Calculated properties

Calculations on TiSnS4(001) surface (#14) (t_film = 9.1 Å) with GGA-PBEsol yield a surface energy γ of -0.07 J m-2.
With HSE06+D3(BJ), we obtain for carbon substituting for sulfur in orthorhombic SiS2 (#72) (1 in every 24 substituted) a substitution energy E_sub of 5.36 eV.